DFT results

## TiTa3Mo2 (P4/mmm, no. 123)
DFT-r2SCAN results
interband imaginary permittivity ε″ at 3 eV: 18
interband imaginary permittivity ε″ at 5 eV: 16

## V8WMo4 (Cm, no. 8)
DFT-r2SCAN results
electronic density of states N(E_F) with SO coupling: 0.93 per eV per atom

## molybdenum oxytetrachloride (P-1, no. 2)
r2SCAN+rVV10 results
shortest Mo–O distance: 1.65 Å
shortest Mo–Cl distance: 2.27 Å

## RbPtNp2S4 (Cmcm, no. 63), neptunium-237 Mössbauer spectra
DFT-r2SCAN results
Np IS vs. NpAl2: 19 mm/s